Simulation summary

bare cubic TaN(100), distorted, surface Ta atom (bonded to H and 4 N, and to Si of the adsorbate; 0.6 Å below the adsorbate-free surface's top heavy atom) beside reacted SiH3(NiPr2) (split into C6H16NSi (on N and Ta) and H (on Ta)), coverage 0.65 per nm²
functional: PBEsol ΔSCF on r2SCAN+rVV10 geometries
remark: its lab check passed, but had no case like this; the thin slab distorts; the surface is metastable, as it has a lower form; the slab is probably too thin, so it may be 0.4 eV off; other products may be lower
Ta 4f7/2 CLS relative to the substrate component: -0.84 eV